Computed values

When interstitial N in 4H-SiC (space group P63mc) (4H polytype, charge +2, spin 1/2, about Cs symmetry, nucleus: Si with 4 C at 1.84 to 1.90 Å, 2.65 Å from the atom with the most spin) is calculated with PBEsol on HSE06 geometries (remark: the isotropic part lacks core polarization), the isotropic part of the ²⁹Si hyperfine tensor is -47.5 MHz and the b(²⁹Si) (A∥ = a + 2b) is -13.2 MHz.

We ran PBE0-D3(BJ)//ωB97X-D3(BJ) on the gas-phase dissociation BMe2(NHtBu) → BMe(NHtBu) + CH3 (remark: not checked against measurements) and found that its BDE at 0 K is 4.15 eV.

When bulk ZnO (P63mc) in which boron occupies 6.25% of the zinc positions (impurity density 2.6×10²¹ cm⁻³) (regularly spaced neutral dopants, constrained to the pristine r2SCAN cell, no SO coupling) is calculated with TASK on r²SCAN geometries (remark: the same calculation in HSE06 missed its lab check; the Fermi level is uncertain), the EF relative to the VB edge is 3.237 eV and the shift of the absorption edge to higher energy is 1.406 eV.

We ran r²SCAN+rVV10 on Al/Nb co-substituted Pca2₁ HfO2 (Al on 3.12% of cation sites, Nb on 3.12% of cation sites) (stress-free, one Hf30AlNbO64 SQS, monodomain, 1 = long axis, 3 = polarization direction with fluorite as the nonpolar reference) and found that its piezoelectric tensor component e33 at fixed internal coordinates is 0.61 C/m2, its e33 (internal-strain contribution) is -2.10 C/m2 and its elastic constant C33 without internal-strain relaxation is 458 GPa.

We ran HSE06-D3(BJ)//r²SCAN+rVV10 on the reaction Zr* + 4 F* + CH4(g) → Zr vacancy + ZrF3(CH3)(g) + HF(g) at a top Zr atom (originally bonded to 6 F) on amorphous form of ZrF4 (surface unit cell of 1.39 nm²) (remark: r2SCAN+rVV10 missed its lab check on which materials etch; one site of one small amorphous model) and found that its energy of the overall reaction per atom removed is 4.99 eV.

When an In atom (bonded to 6 O at 2.13 to 2.64 Å) in amorphous oxide of In and Ga in the atomic ratio 1:5 (defect-free quenched configuration #2) is calculated with HSE06 on r²SCAN geometries (remark: such values missed their lab check, which had only other elements; a learned potential made the glass), the ¹¹⁵In nuclear quadrupole coupling constant (C_Q) is 303 MHz.

When nickel monosilicide (space group #62) (isostructural with MnP, axes chosen so that b < a < c, pulled parallel to [011], only the axial stress nonzero) is calculated with r²SCAN (remark: this method missed its lab check; the structure may change to another form before the highest stress; the functionals may not fail in the same way; not well converged with the k-mesh, so an early peak may not be real; the crystal gives way abruptly), the tensile σ_ideal (first true-stress peak) is 17.3 GPa.

We ran PBE0-D3(BJ) on r²SCAN+rVV10 geometries on the reaction Si-OH + H2O → Si-OH + H2O of one molecule with one Si-OH bond in amorphous SiO2 with one OH group to six Si (modelled as Si36O75H6) (at one 1.61 Å bond picked for a low transition state, with the attacked Si bonded to 4 O, and the leaving O to 1 H and 1 Si at an angle of 120° to the bond) (remark: the same calculation in r2SCAN+rVV10 missed its lab check on reaction energies; the glass is a bond-switching model; an exchange, so it measures only a rearrangement of the glass) and found that its reaction energy (relative to the gas-phase molecule and pristine glass, by-product in the gas phase, negative if exothermic) is -0.01 eV.

We ran RPBE//rev-vdW-DF2 on *CH3C(CH2)NCH → *CH3C(CH)NCH + *H on CoSi2(111) (Si-terminated) (remark: not checked against measurements) and found that its energy of reaction with all species adsorbed separately is 0.03 eV.

We ran r²SCAN+rVV10 on single Au atom on freestanding graphene containing a C monovacancy at 6% biaxial tension (remark: this method missed its lab check) and found that its binding strength at the deepest site, measured from the isolated atom (positive if bound) is 4.01 eV, its ΔETS for atom permeation, referenced to the gas-phase atom is -3.43 eV, its energy relative to bulk Au at its deepest site is -0.19 eV, its energy change on moving one Au atom from the bulk to the transition state for crossing the sheet is 0.38 eV, its most favorable site energy, adatom on the perfect sheet as reference is -3.35 eV and its saddle-point energy for permeation through the sheet, relative to an adatom on the pristine sheet is -2.77 eV.

We ran ωB97X-D3(BJ) on gaseous BMe2Cl⁻ (doublet, anion of: chlorodimethylborane) (remark: the ion is at best metastable) and found that its zero-point energy is 2.084 eV.

When an O atom (bonded to 3 In and 1 Zn; 3.40 Å from the defect) at an O vacancy (charge +2; the missing O was bonded to 3 In; nearest metals In at 2.1 Å, In at 2.3 Å, In at 2.5 Å, In at 2.9 Å and In at 3.4 Å) in a-InGaZnO (In:Ga:Zn = 10:1:1) is calculated with r²SCAN (remark: not checked against measurements; a learned potential made the glass; without the cell's charged background, about 0.2 eV higher per unit of positive charge; with the core hole its sign may differ), the initial-state contribution to the O 1s binding energy shift from the average over O atoms in the defect-free film is 0.75 eV and the initial-state O 1s core-level binding energy shift relative to the same atom in the defect-free structure is 0.08 eV.

We ran transition-state theory on HSE06-D3(BJ)//r²SCAN+rVV10 with a ωB97M-V cluster correction on the etch step (*Si)SiF3 + HF(g) → *SiH + SiF4(g) (HF breaking the last Si-Si back bond; once the site has reacted with 2 HF) on Si0.5Ge0.5(100)-(2×1):H (one H per dimer atom) (on the Si atom starting with three Si–F bonds (1.58, 1.59, 1.59 Å) and one Si–Si bond (2.33 Å), rupture of the 2.33 Å bond, 1.22 nm² per cell) (remark: r2SCAN+rVV10 missed its lab check on barriers; one random arrangement of the alloy) and found that its log10(r/s⁻¹) for barrier crossing per vacant site from the gas at 1 Torr and 25 °C is -19.7, its log10(r/s⁻¹) for barrier crossing per vacant site from the gas at 1 Torr and 250 °C is -10.0, its log10(r/s⁻¹) for barrier crossing per vacant site from the gas at 1 Torr and 600 °C is -4.8, its common logarithm of the rate coefficient in s⁻¹ for crossing the barrier from the adsorbed state at 25 °C is -13.2 and its common logarithm of the rate coefficient in s⁻¹ for crossing the barrier from the adsorbed state at 250 °C is -2.3.

When the reaction O-H* + AlMe2(OiPr) → O-AlMe2* + iPrOH (AlMe2(OiPr) = isopropoxodimethylaluminium) at a full inhibitor layer of (dimethylamino)trimethylsilane (bound by SiMe3(NMe2) + H* → SiC3H9* + C2H7N; 2.7 per nm²) on a-Al2O3 with a surface OH coverage of 7.2 per nm² (1.11 nm² supercell, gas pressure 10 Pa) is calculated with transition-state theory on rev-vdW-DF2//r²SCAN+rVV10 (remark: not checked against measurements; one patch of a glass that a learned potential made; the slab has a lower form; with estimated vibrations), the Arrhenius activation energy for product desorption into the gas phase at 250 °C is 0.66 eV and the log10 k in s⁻¹ for the product desorption step at 250 °C is 11.7.

When the abstraction reaction AlF3 + CH3 → AlF2 + CH3F in the gas phase is calculated with ωB97X-D3(BJ), the entropy change of the reaction at 298 K and 1 bar is 15.0 J/(mol K) and the reaction zero-point energy change ΔE_ZPE is 16.7 kJ mol⁻¹.

We ran LAK + Boltzmann transport with a constant relaxation time on B2 CuSc (geometry optimized at the r²SCAN level) (remark: the same calculation in r2SCAN missed its lab check on Hall coefficients for a constant mean free path) and found that its ordinary RH at 295 K (low-field limit, negative if electron-like) is 0.341 ×10⁻¹⁰ m³/C.

When an NbOI2-type monolayer of NbOCl2 (at +4% strain along the metal-oxygen chain axis with the other axis held, in a form with no polar shift, on the polar form's lattice) is calculated with GGA-PBEsol (remark: not checked against measurements), the relative energy vs. the polar state is 354.66 meV per 8-atom cell.

When the gas-phase reaction [AgH]2 → 2 AgH is calculated with CCSD(T)//PBE0-D3(BJ) (remark: not checked against measurements), the reaction enthalpy for dissociation at 298 K is 108.4 kJ mol⁻¹.

When an O atom (bonded to 1 In and 2 Zn; to 1 In and 3 Zn without the defect; 3.18 Å from the defect) at an O vacancy (charge +2; the missing O was bonded to 1 In and 3 Zn; nearest metals Zn at 1.9 Å, In at 2.6 Å, Zn at 2.7 Å, Zn at 2.7 Å and Zn at 3.1 Å) in amorphous oxide of In and Zn in the atomic ratio 1:3 is calculated with r²SCAN (remark: such values missed their lab check; a learned potential made the glass), the NQCC C_Q for ¹⁷O is -4.76 MHz and the electric field gradient asymmetry parameter is 0.49.

When the reaction cyclo[CCHCHCHCHCH]* → cyclo[CCCHCHCHCH]* + H* on Mo/N-terminated β-Mo2N(001) is calculated with rev-vdW-DF2, the stretched C-H bond length in the TS geometry (bond breaking) is 1.72 Å, the transition-state imaginary-mode wavenumber with immobile slab atoms, sign dropped is 652 cm^-1, the Q_ads^TS (Bader, net) is -1.14 e and the ZPE correction to Ea,fwd is -0.12 eV.

When the gas-phase ligand exchange ZrCl4 + SiH2I2 → ZrCl3I + SiH2ClI is calculated with r²SCAN-D4//ωB97X-D3(BJ) (remark: not checked against measurements), the enthalpic barrier at 298 K from infinitely separated reactants along the singlet reaction path is 77.5 kJ mol⁻¹.

When an orthorhombic (Pca2_1) Hf0.5Zr0.5O2(001) ferroelectric capacitor with Ti-terminated TiN(111) electrodes at zero bias (8 cation planes thick, ordered alloy, rock-salt TiN strained to fit the film, abrupt single-domain model, polarization counted from cubic fluorite, polarized from bottom to top, with one O vacancy between cation planes 6 and 7 from the bottom, on a site that is threefold in the bulk, one per 79 Å², neutral cell, planes counted from the interface that the polarization points away from) is calculated with r²SCAN+rVV10 (remark: not checked against measurements; the film became distorted at an interface), the out-of-plane polar cation–anion displacement in cation layer 2 is 0.26 Å, the out-of-plane polar cation–anion displacement in cation layer 3 is 0.27 Å, the out-of-plane polar cation–anion displacement in cation layer 4 is 0.27 Å, the out-of-plane polar cation–anion displacement in cation layer 5 is 0.27 Å, the out-of-plane polar cation–anion displacement in cation layer 6 is 0.27 Å and the out-of-plane polar cation–anion displacement in cation layer 7 is 0.17 Å.

When TaI3 adspecies on the Si termination of TaSi2(10-12) is calculated with rev-vdW-DF2 (remark: this method missed its lab check on binding energies; the surface itself rearranges), the harmonic free energy of adsorption at 10 Pa and 200 °C is -3.61 eV, the harmonic free energy of adsorption at 10 Pa and 300 °C is -3.30 eV and the harmonic free energy of adsorption at 10 Pa and 400 °C is -2.99 eV.

When gaseous PtBr2(CO)2⁺ (doublet, cation of: dibromodicarbonylplatinum) is calculated with ωB97X-D3(BJ), the Pt Hirshfeld charge is 0.37 e, the Hirshfeld charge on each Br atom is 0.11 e, the Hirshfeld partial charge on each coordinated CO is 0.21 e, the integrated spin density on the Pt atom (Hirshfeld partitioning) is 0.01, the Hirshfeld spin population ρ_spin of each Br is 0.49 and the Hirshfeld spin per CO is 0.01.

When the S_Rh defect 4.3 Å beneath the Al/Rh-terminated (110) surface of RhAl is calculated with rev-vdW-DF2 (remark: this method missed its lab check on pure metals), the substitution energy ΔE_sub (S reservoir: H2S gas minus H2, Rh reservoir: solid Rh) is 3.54 eV.

We ran r²SCAN on H interstitial in amorphous In-Ga-Zn-O (In:Ga:Zn = 3:1:1) (charge -1, H coordinated by 2 In (1.89 Å, 2.20 Å), nearest-neighbour O of H at 2.53 Å) (remark: a learned potential made the glass; this method's wavenumbers just missed their lab check) and found that its highest hydrogen mode frequency, harmonic is 1275 cm^-1 and its q_Bader(H) is -0.48 e.

When the complexation reaction [ZnF2(H2O)4] + F⁻ → [ZnF3(H2O)2]⁻ + 2 H2O in water is calculated with PBE0-D3(BJ)/SMD//B3LYP-D4 with no outer waters (remark: the same calculation in ωB97M-V/SMD missed its lab check; the method's mean absolute error on like measurements is 8.8 log units), the log10 of the complex formation constant at 25 °C is 12.3.

When dissociation of adsorbed C2H6 into C2H5* and H* on Si-terminated t-WSi2(112) (tetragonal) is calculated with RPBE//rev-vdW-DF2 (remark: not checked against measurements), the energy of reaction with all species adsorbed separately is -0.76 eV.

When a C atom (bonded to 2 H, O and C) of intact adsorbed BuOH on Mo(110), with half a layer of O in threefold hollows (2×1) (coverage 0.89 per nm²) is calculated with r²SCAN ΔSCF on r²SCAN+rVV10 geometries (remark: not checked against measurements), the core-level C 1s binding-energy shift (relative to C bonded to 2 H, O and C in gaseous BuOH, after adding the adsorbate-free surface's work function) is -0.39 eV, the initial-state part of the C 1s shift (relative to C bonded to 2 H, O and C in gaseous BuOH, after adding the adsorbate-free surface's work function) is 1.77 eV and the final-state (screening) part of the C 1s shift (relative to C bonded to 2 H, O and C in gaseous BuOH, after adding the adsorbate-free surface's work function) is -2.16 eV.

We ran rev-vdW-DF2 on the reaction C2H6* → 2 CH3* on Si-terminated C54-TiSi2(111) (remark: this method missed its lab check) and found that its ETS − EIS, with the adsorbed reactant as initial state is 2.55 eV and its transition-state energy relative to the gas-phase reactant is 2.34 eV.

When an O atom (bonded to 1 Ga and 3 Zn at 1.86 to 2.38 Å) in amorphous Ga-Zn oxide (Ga:Zn = 1:5) (defect-free, quenched sample 2) is calculated with r²SCAN (remark: such values missed their lab check; a learned potential made the glass), the NQCC C_Q for ¹⁷O is 4.29 MHz and the electric field gradient asymmetry parameter is 0.21.

When SiCl2N(C(CH3)(NCH3))(CH3)* + Cl* formation from SiCl3N(C(CH3)(NCH3))(CH3)* on (100)-oriented, Co/Si-terminated CoSi is calculated with harmonic transition-state theory on rev-vdW-DF2 (remark: this method missed its lab check on barriers; a lower, chelated state may have been missed; DFT didn't follow the whole path), the log10 of the forward rate constant in s⁻¹ at 200 °C is 10.2, the log10 of the forward rate constant in s⁻¹ at 300 °C is 10.5 and the log10 of the forward rate constant in s⁻¹ at 400 °C is 10.8.